Calculated properties

rev-vdW-DF2 on r²SCAN+rVV10 geometries run on P-doped amorphous SiO2 (PSG) with eight Si atoms for every P atom (simulation cell Si32P4O74), reaction P=O + HCl → P(Cl)-OH of one molecule with one P=O bond, one typical site, bond length 1.45 Å, first shell of attacked P: O at 1.45, 1.57, 1.58, 1.58 Å, first shell of double-bonded O: 1 P (remark: the same calculation in r2SCAN+rVV10 missed its lab check on reaction energies; the glass is a bond-switching model) finished: reaction energy (from the free gas and the empty glass, negative if favourable) = 0.82 eV